Simulation summary

At the r²SCAN level, orthorhombic Ga4Y3 (Cmcm) shows an E_form of -0.69 eV per atom. According to r²SCAN, triclinic Ba2O10P2U (P-1) has an E_form of -3.11 eV per atom. At the r²SCAN level, tetragonal GaNb5P2 (I4/mcm) shows an E_form of -0.81 eV per atom. At the r2SCAN+rVV10 level, tetragonal AgGaS4Sn (I-4) shows an E_form of -0.54 eV per atom. At the r²SCAN level, monoclinic CoIr2Ni8 (C2/m) shows an E_form of 0.01 eV per atom. According to r²SCAN, Sr5Sn2 (C2/c) has an E_form of -0.59 eV per atom. At the r²SCAN level, orthorhombic BaN4Ni2 (Cmmm) shows an E_form of -0.27 eV per atom. According to r²SCAN, YbBe2Si2 (P4/nmm) has an E_form of -0.36 eV per atom. According to r2SCAN+rVV10, La6As5Se (C2/m) has an E_form of -1.95 eV per atom. According to r²SCAN, tetragonal Cu2FePt (I4/mmm) has an E_form of -0.12 eV per atom. At the r2SCAN+rVV10 level, orthorhombic Te5Y (Cmcm) shows an E_form of -0.62 eV per atom. According to r²SCAN, Eu2YbNbO6 (P21/c) has an E_form of -3.33 eV per atom. According to r2SCAN+U, trigonal CoLaO6Tc (P312) has an E_form of -2.13 eV per atom. At the r2SCAN+rVV10 level, monoclinic AgCl4RbZn (P21/m) shows an E_form of -1.48 eV per atom. At the r²SCAN level, tetragonal CrRhTi2 (P4/mmm) shows an E_form of -0.43 eV per atom. At the r²SCAN level, V4Ru4Rh5 (I4/m) shows an E_form of -0.27 eV per atom.